First-principles data

GaN, Cu atom occupying a Ga lattice site (Cu_Ga), charge -1, 1 unpaired electron, no free-carrier scattering, 1e20 defects/cm³ / PBEsol (partly with r2SCAN force constants) + T-matrix and Boltzmann transport (remark: the same calculation in r2SCAN missed its lab check on dopants that give free carriers; the defect's scattering is probably a little low; leaves out scattering by the defect's spin or reorientation; sensitive to a small gap between the defect's levels) / lattice thermal conductivity at 300 K (perpendicular to c) 61.5 W/(m K) / lattice thermal conductivity at 300 K (along c) 64.8 W/(m K)
4H-SiC (P63mc), Nb on C's site, 4H polytype, quasi-cubic (k) C site, charge +1, Nb relaxed off the site, no free-carrier scattering, 1e20 defects/cm³, averaged over directions / HSE06 (partly with r2SCAN force constants) + T-matrix and Boltzmann transport (remark: the same calculation in r2SCAN missed its lab check on dopants that give free carriers; the defect's scattering is probably a little low; from a small supercell, whose images affect the defect strongly) / lattice thermal conductivity at 300 K (free paths limited by boundaries to 20 nm) 20.6 W/(m K) / lattice thermal conductivity at 300 K (free paths limited by boundaries to 100 nm) 36.6 W/(m K) / lattice thermal conductivity at 300 K (free paths limited by boundaries to 1000 nm) 58.4 W/(m K)
Si, substitutional Y dopant (Y_Si), charge +1, Y relaxed off the site, no free-carrier scattering, 1e20 defects/cm³ / r2SCAN + T-matrix and Boltzmann transport (remark: this method missed its lab check on dopants that give free carriers; rough, as its electronic state depends on the k-points; sensitive to a small gap between the defect's levels) / lattice thermal conductivity at 300 K (with only the defect's mass change) 91.4 W/(m K) / lattice thermal conductivity at 300 K (with only the defect's force-constant change) 68.7 W/(m K)
diamond (C), substitutional Rh dopant (Rh_C), charge +1, no free-carrier scattering / r2SCAN + T-matrix and Boltzmann transport (remark: this method missed its lab check on dopants that give free carriers; rough, as it's largely extrapolated to long waves) / lattice thermal conductivity at 300 K (1e21 defects/cm³) 133 W/(m K)
Ge, substitutional Se dopant (Se_Ge), neutral, 1e20 defects/cm³ / HSE06 (partly with r2SCAN force constants) + T-matrix and Boltzmann transport (remark: the same calculation in r2SCAN missed its lab check; rough, as its electronic state depends on the k-points; the force constants are rough) / lattice thermal conductivity at 300 K (with only the defect's mass change) 66.3 W/(m K) / lattice thermal conductivity at 300 K (with only the defect's force-constant change) 38.3 W/(m K)
AlAs, C atom occupying an Al lattice site (C_Al), charge -1, no free-carrier scattering, 1e20 defects/cm³ / HSE06 (partly with r2SCAN force constants) + T-matrix and Boltzmann transport (remark: the same calculation in r2SCAN missed its lab check on dopants that give free carriers; the defect's scattering is probably a little low; from a small supercell, whose images affect the defect strongly; the force constants are rough) / lattice thermal conductivity at 300 K (with only the defect's force-constant change) 41.3 W/(m K)
BN (F-43m), interstitial Al, charge +3, no free-carrier scattering, 1e20 defects/cm³ / PBEsol (partly with r2SCAN force constants) + T-matrix and Boltzmann transport (remark: the same calculation in r2SCAN missed its lab check on dopants that give free carriers; the defect's scattering is probably a little low) / lattice thermal conductivity at 300 K (free paths limited by boundaries to 20 nm) 45.4 W/(m K) / lattice thermal conductivity at 300 K (free paths limited by boundaries to 100 nm) 90.2 W/(m K) / lattice thermal conductivity at 300 K (free paths limited by boundaries to 1000 nm) 158 W/(m K)
zinc-blende InP (F-43m), Sb on P's site, neutral / r2SCAN + T-matrix and Boltzmann transport (remark: this method missed its lab check) / lattice thermal conductivity at 300 K (1e17 defects/cm³) 63.8 W/(m K) / lattice thermal conductivity at 300 K (1e18 defects/cm³) 60.8 W/(m K) / lattice thermal conductivity at 300 K (1e19 defects/cm³) 47.5 W/(m K) / lattice thermal conductivity at 300 K (1e20 defects/cm³) 28.0 W/(m K) / lattice thermal conductivity at 300 K (1e21 defects/cm³) 13.6 W/(m K)
β-Si3N4 (P63/m, #176), C atom occupying a N lattice site (C_N), 2c (on the threefold axis) N site, neutral, 1 unpaired electron, 1e20 defects/cm³ / PBEsol (partly with r2SCAN force constants) + T-matrix and Boltzmann transport (remark: the same calculation in r2SCAN missed its lab check; leaves out scattering by the defect's spin or reorientation; this method makes the pure crystal's conductivity far too high) / lattice thermal conductivity at 300 K (perpendicular to c) 100 W/(m K) / lattice thermal conductivity at 300 K (along c) 223 W/(m K)
AlN, Na atom occupying an Al lattice site (Na_Al), charge -2, no free-carrier scattering, 1e20 defects/cm³, averaged over directions / r2SCAN + T-matrix and Boltzmann transport (remark: this method missed its lab check on dopants that give free carriers; the defect's scattering is probably a little low) / lattice thermal conductivity at 300 K (with only the defect's force-constant change) 171 W/(m K)
m-ZrO2, Zn atom occupying a Zr lattice site (Zn_Zr), charge -2, no free-carrier scattering, 1e20 defects/cm³, axes a < b < c / PBEsol (partly with r2SCAN force constants) + T-matrix and Boltzmann transport (remark: the same calculation in r2SCAN missed its lab check on dopants that give free carriers; the defect's scattering is probably a little low; the host's anharmonic force constants fit less well than usual) / lattice thermal conductivity at 300 K (along a) 8.19 W/(m K) / lattice thermal conductivity at 300 K (along b) 9.60 W/(m K) / lattice thermal conductivity at 300 K (perpendicular to a and b) 7.43 W/(m K)
alpha-Ga2O3 (R-3c), C on O's site, charge +4, C relaxed off the site, like an interstitial beside a vacancy, no free-carrier scattering, 1e20 defects/cm³ / r2SCAN + T-matrix and Boltzmann transport (remark: this method missed its lab check on dopants that give free carriers; the defect's scattering is probably a little low) / lattice thermal conductivity at 300 K (perpendicular to c) 9.60 W/(m K) / lattice thermal conductivity at 300 K (along c) 10.7 W/(m K)
ZnInGaO4 (R3m, #160), B atom occupying a Ga lattice site (B_Ga), ordered model, neutral, 1e20 defects/cm³, averaged over directions / HSE06 (partly with r2SCAN force constants) + T-matrix and Boltzmann transport (remark: the same calculation in r2SCAN missed its lab check; the real, disordered material conducts heat much less well) / lattice thermal conductivity at 300 K (with only the defect's mass change) 24.6 W/(m K) / lattice thermal conductivity at 300 K (with only the defect's force-constant change) 21.1 W/(m K)
wurtzite BeO (P63mc, #186), P atom occupying an O lattice site (P_O), neutral, 1 unpaired electron, 1e20 defects/cm³ / r2SCAN + T-matrix and Boltzmann transport (remark: this method missed its lab check; leaves out scattering by the defect's spin or reorientation; the change in the bonds probably reaches beyond the atoms calculated) / lattice thermal conductivity at 300 K (perpendicular to c) 121 W/(m K) / lattice thermal conductivity at 300 K (along c) 142 W/(m K)
zinc-blende GeSi (F-43m), Nb on Ge's site, ordered model, charge +1, Nb relaxed off the site, no free-carrier scattering, 1e20 defects/cm³ / r2SCAN + T-matrix and Boltzmann transport (remark: this method missed its lab check on dopants that give free carriers; the real, disordered material conducts heat much less well) / lattice thermal conductivity at 300 K (free paths limited by boundaries to 20 nm) 7.37 W/(m K) / lattice thermal conductivity at 300 K (free paths limited by boundaries to 100 nm) 14.2 W/(m K) / lattice thermal conductivity at 300 K (free paths limited by boundaries to 1000 nm) 25.0 W/(m K)
cubic BAs (F-43m, #216), O atom occupying an As lattice site (O_As), charge +1, O relaxed off the site, no free-carrier scattering, 1e20 defects/cm³ / HSE06 (partly with r2SCAN force constants) + T-matrix and Boltzmann transport (remark: the same calculation in r2SCAN missed its lab check on dopants that give free carriers; from a small supercell, whose images affect the defect strongly) / lattice thermal conductivity at 300 K (free paths limited by boundaries to 20 nm) 15.8 W/(m K) / lattice thermal conductivity at 300 K (free paths limited by boundaries to 100 nm) 33.0 W/(m K) / lattice thermal conductivity at 300 K (free paths limited by boundaries to 1000 nm) 54.4 W/(m K)
zinc-blende InAs (F-43m), Zn on In's site, charge -1, no free-carrier scattering, 1e20 defects/cm³ / r2SCAN + T-matrix and Boltzmann transport (remark: this method missed its lab check on dopants that give free carriers; the defect's scattering is probably a little low; the change in the bonds probably reaches beyond the atoms calculated; the host's gap nearly or wholly closes in this functional) / lattice thermal conductivity at 300 K (free paths limited by boundaries to 20 nm) 3.11 W/(m K) / lattice thermal conductivity at 300 K (free paths limited by boundaries to 100 nm) 6.74 W/(m K) / lattice thermal conductivity at 300 K (free paths limited by boundaries to 1000 nm) 13.7 W/(m K)
GaAs, Cl atom occupying an As lattice site (Cl_As), charge +2, no free-carrier scattering, 1e20 defects/cm³ / HSE06 (partly with r2SCAN force constants) + T-matrix and Boltzmann transport (remark: the same calculation in r2SCAN missed its lab check on dopants that give free carriers; the defect's scattering is probably a little low; rough, as a distortion around the defect is nearly unstable) / lattice thermal conductivity at 300 K (with only the defect's force-constant change) 21.4 W/(m K)
zinc-blende AlP (F-43m, #216), H atom occupying a P lattice site (H_P), neutral, H relaxed off the site, like an interstitial beside a vacancy, 1e20 defects/cm³ / HSE06 (partly with r2SCAN force constants) + T-matrix and Boltzmann transport (remark: the same calculation in r2SCAN missed its lab check) / lattice thermal conductivity at 300 K (with only the defect's mass change) 81.0 W/(m K) / lattice thermal conductivity at 300 K (with only the defect's force-constant change) 37.0 W/(m K)
wurtzite InN (P63mc), Al on In's site, neutral, averaged over directions / HSE06 (partly with r2SCAN force constants) + T-matrix and Boltzmann transport (remark: the same calculation in r2SCAN missed its lab check) / lattice thermal conductivity at 300 K (1e17 defects/cm³) 132 W/(m K) / lattice thermal conductivity at 300 K (1e18 defects/cm³) 130 W/(m K) / lattice thermal conductivity at 300 K (1e19 defects/cm³) 114 W/(m K) / lattice thermal conductivity at 300 K (1e20 defects/cm³) 72.5 W/(m K) / lattice thermal conductivity at 300 K (1e21 defects/cm³) 28.8 W/(m K)
AlSb, C atom occupying an Al lattice site (C_Al), charge +1, no free-carrier scattering, 1e20 defects/cm³ / r2SCAN + T-matrix and Boltzmann transport (remark: this method missed its lab check on dopants that give free carriers) / lattice thermal conductivity at 300 K (with only the defect's mass change) 59.6 W/(m K)
GaP, Sn atom occupying a P lattice site (Sn_P), charge -1, no free-carrier scattering / PBEsol (partly with r2SCAN force constants) + T-matrix and Boltzmann transport (remark: the same calculation in r2SCAN missed its lab check on dopants that give free carriers; the defect's scattering is probably a little low) / lattice thermal conductivity at 300 K (1e17 defects/cm³) 95.9 W/(m K) / lattice thermal conductivity at 300 K (1e18 defects/cm³) 89.0 W/(m K) / lattice thermal conductivity at 300 K (1e19 defects/cm³) 65.7 W/(m K) / lattice thermal conductivity at 300 K (1e20 defects/cm³) 35.9 W/(m K) / lattice thermal conductivity at 300 K (1e21 defects/cm³) 15.9 W/(m K)
cubic In2O3, Au atom occupying an In lattice site (Au_In), S6-symmetric In site, charge +2, no free-carrier scattering / PBEsol (partly with r2SCAN force constants) + T-matrix and Boltzmann transport (remark: the same calculation in r2SCAN missed its lab check on dopants that give free carriers; the defect's scattering is probably a little low) / lattice thermal conductivity at 300 K (1e17 defects/cm³) 12.8 W/(m K) / lattice thermal conductivity at 300 K (1e18 defects/cm³) 12.8 W/(m K) / lattice thermal conductivity at 300 K (1e19 defects/cm³) 12.7 W/(m K) / lattice thermal conductivity at 300 K (1e20 defects/cm³) 11.6 W/(m K) / lattice thermal conductivity at 300 K (1e21 defects/cm³) 7.53 W/(m K)
ZnO, Ca atom occupying a Zn lattice site (Ca_Zn), neutral, 1e20 defects/cm³ / r2SCAN + T-matrix and Boltzmann transport (remark: this method missed its lab check) / lattice thermal conductivity at 300 K (perpendicular to c) 37.6 W/(m K) / lattice thermal conductivity at 300 K (along c) 37.9 W/(m K)
rutile SnO2 (P42/mnm), Li on Sn's site, charge -3, no free-carrier scattering, 1e20 defects/cm³, averaged over directions / HSE06 (partly with r2SCAN force constants) + T-matrix and Boltzmann transport (remark: the same calculation in r2SCAN missed its lab check on dopants that give free carriers; the defect's scattering is probably a little low) / lattice thermal conductivity at 300 K (free paths limited by boundaries to 20 nm) 9.28 W/(m K) / lattice thermal conductivity at 300 K (free paths limited by boundaries to 100 nm) 15.5 W/(m K) / lattice thermal conductivity at 300 K (free paths limited by boundaries to 1000 nm) 23.3 W/(m K)
sapphire (Al2O3), Zn atom occupying an Al lattice site (Zn_Al), charge -1, no free-carrier scattering, 1e20 defects/cm³, averaged over directions / PBEsol (partly with r2SCAN force constants) + T-matrix and Boltzmann transport (remark: the same calculation in r2SCAN missed its lab check on dopants that give free carriers; the defect's scattering is probably a little low) / lattice thermal conductivity at 300 K (with only the defect's force-constant change) 33.4 W/(m K)
MgO, Mn atom occupying a Mg lattice site (Mn_Mg), neutral, 5 unpaired electrons, 1e20 defects/cm³ / PBEsol (partly with r2SCAN force constants) + T-matrix and Boltzmann transport (remark: the same calculation in r2SCAN missed its lab check; leaves out scattering by the defect's spin or reorientation) / lattice thermal conductivity at 300 K (with only the defect's mass change) 47.3 W/(m K) / lattice thermal conductivity at 300 K (with only the defect's force-constant change) 52.1 W/(m K)
monoclinic HfO2, Sn atom occupying a Hf lattice site (Sn_Hf), neutral, averaged over directions / PBEsol (partly with r2SCAN force constants) + T-matrix and Boltzmann transport (remark: the same calculation in r2SCAN missed its lab check; the host's anharmonic force constants fit less well than usual) / lattice thermal conductivity at 300 K (1e17 defects/cm³) 13.1 W/(m K) / lattice thermal conductivity at 300 K (1e18 defects/cm³) 13.1 W/(m K) / lattice thermal conductivity at 300 K (1e19 defects/cm³) 13.1 W/(m K) / lattice thermal conductivity at 300 K (1e20 defects/cm³) 12.5 W/(m K) / lattice thermal conductivity at 300 K (1e21 defects/cm³) 9.53 W/(m K)